Within ωB97M-V//r2SCAN+rVV10, the reaction O-H* + Ru(EtCp)2 → O-Ru(EtCp)* + EtCpH (Ru(EtCp)2 = bis(ethylcyclopentadienyl)ruthenium) at a full inhibitor layer of bis(dimethylamino)dimethylsilane (bound by SiMe2(NMe2)2 + H* → SiC4H12N* + C2H7N; 0.7 per nm²) on methylated a-SiO2 (SiOCH model) with 2.8 Si-CH3 and 1.4 OH per nm² (in-plane cell area 1.45 nm²) (remark: not checked against measurements; one patch of a glass that a learned potential made; the slab may have a lower form) is found to have a reaction energy to the adsorbed products, relative to the separated reactants of 1.08 eV and a ΔE_rxn (separated reactants → separated products) of 2.39 eV.
A Si dopant on a Ga site adjacent to the In vacancy (Si_Ga–V_In) in InGaZnO4 [P2/m] (row-ordered Ga/Zn, charge state -1, S = 1/2, In site with 6 O neighbors at an average distance of 2.19 Å, approximately C1 symmetry) was studied in r2SCAN on HSE06 geometries, where its summed spin population Σρ(Ga) equals 0.00 electrons, its summed spin population Σρ(In) equals -0.01 electrons, its summed spin population Σρ(O) equals 0.99 electrons, its summed spin population Σρ(Si) equals 0.00 electrons and its summed spin population Σρ(Zn) equals 0.03 electrons.